compound; space group; case; functional; remark; calculated least direct gap [eV]
LiMnAs; P4/nmm; -; HSE06; -; 1.94
monoclinic PrB₂O₄Cl; P2₁, No. 4; -; HSE06; 4f levels left out; 6.29
orthorhombic Te₂SO₇; Pmn2₁, No. 31; nonmagnetic calculation; r2SCAN+rVV10; -; 4.10
orthorhombic Be₄SiN₄; Pmma, No. 51; -; HSE06; -; 4.23